Simulation summary

* Ti<sub>2</sub>Co<sub>3</sub>Sn (space group P-3m1, trigonal): r2SCAN net magnetization 0.50 μB/atom
* Mg15Zn8GeSe16S8 (space group P1): r2SCANh net magnetization 0.00 μB/atom
* Fe<sub>4</sub>Ir (space group I4/m, tetragonal): r2SCAN net magnetization 2.40 μB/atom
* PbBi<sub>2</sub>Se<sub>4</sub> (space group R-3m, rhombohedral): HSE06+D3 net magnetization 0.00 μB/atom
* SbSi4Te5 (space group Immm): r2SCAN+rVV10 net magnetization 0.00 μB/atom
* tetragonal yttrium dicarbide: r2SCAN+rVV10 net magnetization 0.00 μB/atom
* Pb<sub>7</sub>Sn<sub>8</sub>NbTe<sub>16</sub> (space group Cm, monoclinic): r2SCAN+rVV10 (remark: the magnetic order is undecided) net magnetization 0.09 μB/atom
* Hg2ZnTe3 (space group Cc): HSE06 net magnetization 0.00 μB/atom